formula & symmetry & case & theory & remark & result \\
\hline
H abstraction from H$_2$O* to give OH* and H* on Mo(110) bearing 1.7 PhEt per nm² & - & 1.75 nm² cell, PhEt: ethylbenzene & rev-vdW-DF2 & this method missed its lab check on clean surfaces' barriers; the search may have missed a lower arrangement of the layer; any barrier to entering the layer is left out & E$_{TS}$ relative to the gas-phase reactant -0.08 eV \\
SiH$_4$* dissociation into SiH$_3$* and H* on the Si-terminated (112) surface of tetragonal WSi$_2$ with 16.9 preadsorbed F atoms per nm² & - & periodic surface cell of 1.24 square nanometres & harmonic transition-state theory on r2SCAN+rVV10//rev-vdW-DF2 & the same calculation in rev-vdW-DF2 missed its lab check on clean surfaces' barriers; the surface itself rearranges; the layer has a lower arrangement that the search missed; the layer rearranges into a higher form than its reference, and a lower one may exist; may include a further rebuilding of the surface & base-10 logarithm of the forward reaction rate constant in s⁻¹ at 200 °C -7.6; base-10 logarithm of the forward reaction rate constant in s⁻¹ at 300 °C -4.4; base-10 logarithm of the forward reaction rate constant in s⁻¹ at 400 °C -2.2 \\
gas-phase abstraction ScCp2Cl + CH3 → ScCp2 + CH3Cl & - & - & ωB97X-D3(BJ) & - & partial atomic charge (Hirshfeld) on Sc in product 1 0.34 e; d(C–Cl) of the new bond in the second product 1.77 angstrom; Mayer bond order of the new C-Cl bond in the second product 0.97; C Hirshfeld charge (product 2) -0.08 e \\
4H-silicon carbide & - & complex of vanadium incorporated on the Si sublattice and P incorporated on the Si sublattice, 4H polytype, charge +1, spin 1/2, on the quasi-cubic site of Si and the quasi-cubic site of Si, about C1 symmetry, nucleus: Si with 4 C at 1.88 to 1.89 Å, 3.06 Å from the atom with the most spin & DD-PBE0 on HSE06 geometries & the isotropic part lacks core polarization & ²⁹Si isotropic hf coupling (A$_{xx}$ + A$_{yy}$ + A$_{zz}$)/3 -33.2 MHz; axial component b of the ²⁹Si hyperfine tensor (A∥ = a + 2b) -1.91 MHz \\
amorphous In-Ga-Zn oxide (In:Ga:Zn = 1:4:1) & - & 15 O atoms (those within 4 Å of the defect) at an O vacancy holding one H (charge +1; as H on metal; the missing O was bonded to 1 In, 1 Ga and 1 Zn; nearest metals Ga at 1.9 Å, In at 2.1 Å, Zn at 2.2 Å, Ga at 3.5 Å and Zn at 3.6 Å) & r2SCAN meta-GGA & not checked against measurements; a learned potential made the glass; without the cell's charged background, about 0.2 eV higher per unit of positive charge & site-averaged initial-state O 1s CLBE shift relative to the same sites without the defect 0.19 eV \\
α-quartz silica & - & nearest-neighbor Sn$_{Si}$–S$_{O}$ pair, ground-state configuration in each charge state & r2SCAN meta-GGA & not checked against measurements & (1+/0) thermodynamic transition level above the valence band edge 0.62 eV; ∂(ε(+1/0) − E$_{VBM}$)/∂P 93 meV/GPa; rate of change with pressure of E$_C$ − E$_T$ for the (+1/0) level 0 meV/GPa \\
triclinic ordered GeSe$_{0.75}$S$_{0.25}$ & P-1, no. 2 & Bi$_{Ge}$ defect, ordered alloy, Wyckoff position 2i with 1 S and 2 Se neighbors at an average distance of 2.53 Å & r2SCAN+rVV10 with HSE06 band edges & spin-orbit coupling matters here, and is left out; this method missed its lab check & (1+/1-) thermodynamic transition level above the valence band edge 1.15 eV; (1+/1-) thermodynamic transition level below the conduction band edge 0.31 eV \\
(001)-oriented polar orthorhombic Hf$_{0.5}$Zr$_{0.5}$O$_2$ (space group Pca2_1) between short-circuited (0001)-oriented titanium electrodes & - & 8 cation layers, ordered alloy, hcp Ti strained to match the film, abrupt interfaces, single domain, polarization referenced to cubic fluorite & TASK on r2SCAN+rVV10 geometries & not checked against measurements; the film became distorted at an interface & through-thickness electric field in the film (positive along P, negative against it) -3.1 MV/cm \\
wurtzite aluminum nitride & P6$_3$mc, no. 186 & nearest-neighbor Ga$_{Al}$–B$_{Al}$ pair, charge +1, spin 1/2, about C1 symmetry, nucleus: N with 3 Al at 1.88 to 1.90 Å, with the most spin & PBEsol on HSE06 geometries & - & isotropic part of the nitrogen-14 hyperfine tensor 17.8 MHz; ¹⁴N anisotropic hyperfine constant b (A∥ = a + 2b) 31.2 MHz; e²Qq/h (¹⁴N) 5.02 MHz; Voronoi spin population of the atom 0.689 electrons \\
ordered Hf$_{0.5}$Zr$_{0.5}$O$_2$ & Pc, no. 7 & nearest-neighbor Ti$_{Hf}$–Mg$_{Hf}$ pair, polar orthorhombic phase, Hf and Zr in alternate (001) planes, charge -2, atom: Mg with 7 O at 2.05 to 2.52 Å, part of the defect & PBEsol ΔSCF on r2SCAN geometries & such values missed their lab check, which had only other elements; the frozen core may make Mg's shifts 10 to 20% too large & Mg 2p core-level shift with respect to Mg_Hf in the -2 charge state 0.10 eV \\
gaseous OsO3(SiH2ClO)Cl & - & - & ωB97X-D3(BJ) & - & μ 0.89 D \\
germanium (100) surface in the 2×1 reconstruction with one hydrogen atom at each end of every dimer & - & etch step Br2(g) → Br (on a further H) + Br (on the site's own Ge and its neighbour Ge), with the surface's Ge-Ge (the named bond) and Ge-H parted, which frees HBr (the first reaction of Br2 near the Ge-Ge dimer bond of (*Ge)2(*GeH)GeBr), lateral cell size: 1.28 nm² & r2SCAN+rVV10 & this method missed its lab check on barriers; another bond may react more easily & E$_a$ (from the adsorbed state) 0.35 eV; barrier height relative to the separated reactants -0.08 eV; reverse activation energy 1.07 eV \\
beta-Ga2O3 & C2/m & In on Ga's site next to Zn on Ga's site, charge 0, spin 1/2, on the Ga site with 4 O at a mean 1.84 Å and the Ga site with 6 O at a mean 2.00 Å, about Cs symmetry, nucleus: Ga with 6 O at 1.92 to 2.08 Å, 2.05 Å from the atom with the most spin, mean of 2 alike & HSE06 hybrid DFT & the isotropic part lacks core polarization & gallium-69 hyperfine parameter along the principal axis of weakest coupling -49.8 MHz; intermediate-magnitude principal value of the ⁶⁹Ga hyperfine tensor -50.6 MHz; ⁶⁹Ga A-tensor eigenvalue of largest magnitude -52.1 MHz \\
hydroxylated m-ZrO$_2$(-111) with 4.5 bridging OH/nm² & - & band of the Zr-O stretch of O bonded to Hf and Zr (mixed with the antisymmetric Zr-O stretch of O bonded to Hf and three Zr; one mode per cell) at the reacting site after the step O-HfCl3* + H2O → O-HfCl2(OH)* + HCl (earlier: HfCl4 binds at O-H and loses Cl as HCl), slab model with a cell area of 1.3 nm² & r2SCAN+rVV10 & the product may have lower forms & ⟨d⟩ of the stretching bonds 1.994 angstrom; k$_∥$ (Cartesian, interatomic, along the bond) 12.1 eV/Å² \\
interstitial H in amorphous Sn-Zn-O with an Sn/Zn atomic ratio of 1/2 & - & - & HSE06 hybrid DFT & a learned potential made the glass; not checked against measurements & standard deviation over sites of the lowest single-hop barrier for proton transfer to another O, charge +1 0.31 eV \\
rutile GeO2 & P42/mnm & Au on Ge's site, charge -1, spin 1, about D2h symmetry, nucleus: Au with 6 O at 2.07 to 2.08 Å, part of the defect and with the most spin & r2SCAN on HSE06 geometries & - & Voronoi spin population of the atom 1.001 electrons \\
O_i near the SiO$_2$/Si$_{0.75}$Ge$_{0.25}$(001) interface, Si$_{0.75}$Ge$_{0.25}$ strained to Si & - & 0.8 Å from interface 2 inside Si$_{0.75}$Ge$_{0.25}$, charge-dependent bonding: 2 Si at 0, 2 Si at -2 & r2SCAN meta-GGA & one site in one model; a metastable level in HSE06; its rebonding leaves an atom further out short of a bond; the same calculation in HSE06 missed its lab check & defect transition level (-1/-2) above E$_V$ of Si$_{0.75}$Ge$_{0.25}$ 0.07 eV \\
amorphous In-Ga-Zn-O (In:Ga:Zn = 1:3:6) & - & metal with a share of the trapped electrons at an O vacancy holding one H (charge -1; with two electrons trapped on metals) & LAK ΔSCF on r2SCAN geometries & not checked against measurements; a learned potential made the glass; without the cell's charged background, about 0.2 eV higher per unit of positive charge; most sites may ionize in a larger cell; some sites aren't minima in HSE06; some sites include a lasting rearrangement of the glass; most sites are probably less stable than at charge +1 & average In 3d binding energy shift for 8 sites occupied by In, with respect to the In average in the defect-free film -0.66 eV; ΔE$_B$(In 3d) relative to the In average in the defect-free film (minimum of 8 In sites) -1.02 eV; ΔBE(In 3d) relative to the In mean in the defect-free film (max of 8 In sites) -0.13 eV \\
atomic I adsorbed on Rh(111) precovered with 9.9 F per nm² & - & 1.01 nm² cell & rev-vdW-DF2 & - & Bader charge on the adsorbate (net) 0.33 e; change in surface work function after adsorption -0.67 eV; top harmonic vibrational frequency of the adsorbed species 150 cm^-1 \\
conversion of adsorbed HCOOH to adsorbed COOH plus adsorbed hydrogen on Ru(0001) covered beforehand by 1.3 DMPD per nm² & - & 1.59 nm² cell, dmpd: 2,4-dimethylpentadienyl & r2SCAN+rVV10//rev-vdW-DF2 & the same calculation in rev-vdW-DF2 missed its lab check on clean surfaces' barriers; the saddle has no imaginary mode on a rigid slab; any barrier to entering the layer is left out & E$_{TS}$ relative to the gas-phase reactant -0.74 eV \\
amorphous Al2O3 between TaN(001) electrodes with 4.8 more O per nm² & - & O atom (bonded to 1 Si at 1.69 Å, 1 Al at 1.84 Å and 1 Ta at 2.23 Å; bonded to the added Si; 2.1 Å into the amorphous Al2O3 from the electrode's outer plane) at Si on Al's site (2.9 Å into the amorphous Al2O3 from the electrode's outer plane) in a stack & PBEsol ΔSCF on r2SCAN geometries & atoms' shifts narrowly missed their lab check; one small model of the interface; the stack has a lower, rebuilt form; the oxide's binding energies are probably too high & Fermi-level-referenced O 1s binding energy (calibrated with one measured line) 532.65 eV \\
capacitor at V = 0 (film: wurtzite Zn$_{0.67}$Mg$_{0.33}$O (0001), both electrodes: TiC (111) with C termination) & - & single-domain film 8 cation planes thick, less abundant cation ordered in zigzag chains, TiC in the rock-salt structure strained to match the film & r2SCAN+rVV10 & not checked against measurements & lowest eigenvalue of the in-plane strain tensor of the electrode matched to the film (tension positive) 6.0 %; highest eigenvalue of the in-plane strain tensor of the electrode matched to the film (tension positive) 6.1 % \\
tetragonal rutile tin dioxide & - & Co$_{Sn}$ defect, charge -1, spin 2, about D2h symmetry, nucleus: O with 2 Sn at 2.03 to 2.04 Å and 1 Co at 2.04 Å, 2.04 Å from the atom with the most spin, mean of 4 alike & HSE06 hybrid DFT & - & ¹⁷O principal hyperfine coupling constant (smallest in magnitude) -10.3 MHz; ¹⁷O HFC principal value A$_{ii}$ (second largest in magnitude) -14.5 MHz; ¹⁷O HFC principal value A$_{ii}$ (greatest in magnitude) -21.9 MHz; core contribution to the ¹⁷O Fermi contact term 3.64 MHz \\
the intermediate in the aqueous oxidation of the Ge-Ge bond of Ge(OH)3-GeH3 (a cluster model of germanium) by H2O2 with NH3 & - & 3 further explicit waters, etchant at 1 mol/L, its parts already together, multistep oxidation; at this point: adduct & B3LYP-D4/C-PCM & - & length of the Ge–Ge bond to the leaving group 2.448 angstrom \\